DFT results

[r2SCAN on HSE06 geometries] rutile SnO2 (P42/mnm), Nb on Sn's site next to a vacancy of Sn, charge -2, spin 1/2, about C1 symmetry, nucleus: Sn with 6 O at 1.94 to 2.10 Å, 4.73 Å from the atom with the most spin (remark: the isotropic part lacks core polarization): a_iso(¹¹⁹Sn) = 22.7 MHz, A_dip(¹¹⁹Sn) (A∥ = A_iso + 2A_dip) = -1.92 MHz